At the LDA on r2SCAN+rVV10 geometries level, a free-standing (111) film of 3 cation layers cut from polar orthorhombic (Pca21) Hf0.5Zr0.5O2 (polar axis c, Hf and Zr in alternate planes, with 4 H2O taken up on each face per 45 Å² cell) (remark: not checked against measurements; includes the effect of the field from its faces' net charge) shows a surface excess energy per unit area relative to the parent crystal and gaseous H2O at 0 K, averaged over both sides of -0.667 J/m^2 and an excess energy over the bulk monoclinic (P21/c) polymorph and free H2O molecules at 0 K of -271.6 meV per cation.
At the r2SCAN+rVV10 level, a freestanding (101)-oriented ZrO2 thin film 8 cation layers thick, cut from the ferroelectric orthorhombic Pca2_1 phase (polar axis along c, 1 NH3 adsorbed on each surface per 37 Å² cell) (remark: not checked against measurements; includes the effect of the field from its faces' net charge; it may have no barrier to the lower form; only metastable) shows a surface excess energy per unit area relative to the parent crystal and gaseous NH3 at 0 K, averaged over both sides of 1.462 J/m^2, an excess energy over the bulk monoclinic (P21/c) polymorph and free NH3 molecules at 0 K of 457.8 meV per cation, a reaction energy per NH3 taken up by the bare film (negative if exothermic) of -1.576 eV and a relative energy (vs. this slab's lowest-energy structure found) of 32 meV per cation.